DFT results

Formula  Symmetry  Case  Theory  Quadrupole coupling eQVzz/h of ⁶⁹Ga [MHz]  Net spin on the atom (in its Voronoi cell) [electrons]
wurtzite gallium mononitride  -  interstitial nitrogen, charge +2, spin 1/2, about C1 symmetry, nucleus: Ga with 4 N at 1.92 to 1.95 Å, 5.38 Å from the atom with the most spin  PBEsol on HSE06 geometries  -9.92  0.004
β-Ga2O3  C2/m  Cu on Ga's site, charge +1, spin 3/2, on the Ga site with 6 O at a mean 2.00 Å, about Cs symmetry, nucleus: Ga with 4 O at 1.81 to 1.93 Å, 3.48 Å from the atom with the most spin, mean of 2 alike  r2SCAN on HSE06 geometries  32.9  -0.004
indium gallium zinc oxide (InGaZnO₄)  P2/m, #10  vacancy on the gallium sublattice next to a tungsten substitutional on indium, Ga and Zn ordered in rows, charge +2, spin 1, on the In site with 6 O at a mean 2.19 Å, about C1 symmetry, nucleus: Ga with 5 O at 1.82 to 2.16 Å, 2.16 Å from the atom with the most spin  PBEsol on HSE06 geometries  -11.8  -0.007